DFT results

r2SCAN+rVV10 gives triclinic C6H10MnN8O [P-1, triclinic] a bulk modulus B0 of 19 GPa.
DFT (r2SCAN) gives tetragonal AcRuGeN [P4/nmm, tetragonal] a density of states at the Fermi level with spin-orbit coupling of 0.27 per eV per atom.
DFT (r2SCAN) predicts that monoclinic B2TeO6 [P21/c, monoclinic] has an enthalpy of formation of -1.7 eV/atom.
r2SCAN+rVV10 predicts that CsAgHfCl6 [P-31c] has a Cl quadrupolar coupling magnitude of 11.3 MHz and a highest Cl NQR frequency of 6.08 MHz.
r2SCAN+rVV10 predicts that orthorhombic ordered In0.75Al0.25Te [Pmn21, orthorhombic] has a density of states at the Fermi level with spin-orbit coupling of 0.25 per eV per atom.
r2SCAN+rVV10 gives Ag2BeSnTe4 [I-42m] a real part of the dielectric constant at a wavelength of 633 nm of 9.5 and an imaginary permittivity ε″ at 633 nm of 3.1.
DFT (r2SCAN) predicts that MoCr2Si [Ama2] has a mean atoms-in-molecules (AIM) charge on Mo of -0.01 e, a mean atoms-in-molecules (AIM) charge on Cr of 0.41 e and a mean atoms-in-molecules (AIM) charge on Si of -0.80 e.
DFT (r2SCAN) predicts that orthorhombic Tb3NiGe2 [Pnma, orthorhombic] has a mean atoms-in-molecules (AIM) charge on Tb of 1.43 e, a mean atoms-in-molecules (AIM) charge on Ni of -0.93 e and a mean atoms-in-molecules (AIM) charge on Ge of -1.68 e.